First-principles data

compound  symmetry  case  method  remark  result
potassium chromite  C2/m, #12  substitutional Sn impurity at the Cr site, 1-in-8 replacement  TASK  -  largest single-site spin moment (m$_{max}$) 3.145 μB
HfCuSiAs(100) surface  P4/nmm, #129  thickness t = 5.4 Å  r²SCAN+SOC  -  E$_{vac}$ − E$_F$ 4.73 eV
Sr$_2$ScPt$_4$Zn$_3$  C222, #21  substitutional Al impurity at the Zn site (5-fold site), 1-in-9 replacement  DFT-r2SCAN  -  substitution energy E$_{sub}$ -0.91 eV
CdZn$_3$Se$_2$Te$_2$(11$\bar{2}$0) surface  R3m, #160  thickness t = 10.5 Å  DFT-PBEsol  -  ionization potential 5.38 eV
BaCuSi(100) surface  P4/nmm, #129  thickness t = 6.2 Å  rVV10  -  D(E) averaged from about 0.2 eV below to about 0.2 eV above E$_F$ 0.648 states/eV per atom
ZrNb2VN4  Imm2  -  optPBE-vdW  doubtful: it includes the strain energy of another functional's geometry  formation energy -1.34 eV atom⁻¹
titania  I4/m, #87  substitutional N impurity at the O site (2-fold site), 1-in-24 replacement  DFT-r2SCAN  -  unit cell dimension a 8.713 angstrom; length of lattice vector c 3.769 angstrom; mean distance between the dopant and its 2 nearest neighbours 1.873 angstrom; lattice volume change on a per-atom basis 0.530 %
potassium bisulfide  Pmc2$_1$, #26  -  evGW0@r²SCAN  -  computed bandgap 6.14 eV
MnGa$_3$  P4$_2$/mnm, #136  neutral Ga monovacancy (2-fold site), supercell of 32 atoms  DFT-PBEsol  -  maximum displacement of a host atom from its unrelaxed position 0.217 angstrom
Ti8V4PdAu3  Cm  -  PET-OMAD-S (machine-learned potential)  -  polycrystalline shear modulus in the Voigt-Reuss-Hill approximation 77.22 GPa; Young's modulus (Voigt–Reuss–Hill average) 198.6 GPa; highest Γ-point phonon frequency of the simulation cell 306.7 cm^-1; energy relative to the composition-weighted average of Ti$_2$VAu and Ti$_2$VPd in their Ama2 forms 0.501 meV per atom; ν$_H$ 0.286; longitudinal sound velocity v$_l$ (polycrystalline) 5.408 km s⁻¹
Y$_3$In$_3$ZrTe$_8$  R$\bar{3}$m, #166  -  SG4  -  computed electronic gap between occupied and empty levels 0.000 eV
YAgSe$_2$(001) surface  P$\bar{4}$2$_1$m, #113  thickness t = 12.8 Å  HSEsol  doubtful: it includes the strain energy of another functional's geometry  surface formation energy 0.51 J/m²
CaIrRu  Imma, #74  -  DFT-r2SCAN  -  bulk modulus B$_0$ 166 GPa
Co$_3$Ni$_4$Al$_7$  P4mm, #99  -  LAK  doubtful: it includes the strain energy of another functional's geometry  formation energy -0.52 eV atom⁻¹
Ta6PdRhPt4  I4/mmm  -  LDA (VWN)  -  D(E) averaged from about 0.4 eV below to about 0.4 eV above E$_F$ 0.641 states/eV per atom
In$_4$GeS$_3$(100) surface  Pmmn, #59  thickness t = 5.5 Å  DFT-PBEsol  -  ionization potential 4.73 eV
Sr2Pt2Pd2P3  I-4m2  -  DFT-HSE06  doubtful: it includes the strain energy of another functional's geometry  formation energy -1.08 eV atom⁻¹
RbSn$_2$Cl$_5$  Fmmm, #69  substitutional Sb impurity at the Sn site, 1-in-8 replacement  PET-OMat-S+D3(BJ) (machine-learned potential)  -  substitution energy E$_{sub}$ 1.92 eV
MoRh3Zn2  P4/mmm  (101) surface, 10.9 Å film  WC  -  E$_{vac}$ − E$_F$ 4.35 eV
Y$_5$Co$_2$Cu  Fmmm, #69  neutral B interstitial defect, 32-atom cell, chemical potentials of the pure elements  DFT-r2SCAN  -  energy of formation 0.09 eV
CdO  Fm-3m  -  DFT-r2SCAN  doubtful: the average over energy may be far from the value at the Fermi level itself, and can even change the other way  D(E) averaged from about 0.4 eV below to about 0.4 eV above E$_F$ 0.208 states/eV per atom
PtAg$_4$  I4/m, #87  -  DFT-r2SCAN  -  unit cell dimension a 6.393 angstrom; length of lattice vector c 4.104 angstrom; density ρ 12.41 g/cc; mean distance to the closest neighbouring atom 2.849 angstrom; mean nearest-neighbour (NN) distance of silver for a coordination number of 12 2.875 angstrom
cubic Laves phase YbRh$_2$  -  -  DFT-PBEsol  -  near-E$_F$ spin polarization -26.05 %; largest single-site spin moment (m$_{max}$) 0.256 μB
Al$_6$P$_2$As$_3$Sb  P3m1, #156  substitutional S impurity at the As site (site 3 of 3), 1-in-9 replacement  DFT-HSE06  -  computed electronic gap between occupied and empty levels 0.000 eV
CdZnS$_2$(010) surface  Pmc2$_1$, #26  thickness t = 6.9 Å  DFT-HSE06  -  computed minimum direct band gap 3.017 eV
LiAcSbH  P3m1  -  DFT-PBEsol  -  computed maximum gap around the Fermi energy 1.153 eV; computed electronic gap between occupied and empty levels 1.153 eV
BeCuGaSe3  Cm  (010) surface, 7.7 Å film  DFT-r2SCAN  -  E$_{vac}$ − E$_{CBM}$ 3.64 eV
Ta$_3$Sn  Pm$\bar{3}$n, #223  -  SevenNet-0 (machine-learned potential)  -  formation energy -0.09 eV atom⁻¹
In4PAsSb2  Amm2  -  DFT-HSE06  -  computed bandgap 0.00 eV
SrTiPt$_2$Al  I$\bar{4}$m2, #119  substitutional Sn impurity at the Al site, 1-in-5 replacement  DFT (LDA)  doubtful: it includes the strain energy of another functional's geometry  substitution energy E$_{sub}$ 0.45 eV
Ta$_7$Mo  R$\bar{3}$m, #166  neutral Ta monovacancy (next to 14 Ta), Mo-rich limit, 32-atom supercell  PET-MAD-S 1.6 (machine-learned potential)  -  energy of formation 3.38 eV
Bi$_2$InO$_4$F  C2/m, #12  -  DFT-PBEsol  -  transverse acoustic velocity v$_T$ in polycrystalline form 1.726 km s⁻¹; elastic-constant Debye temperature T$_D$ 241.2 K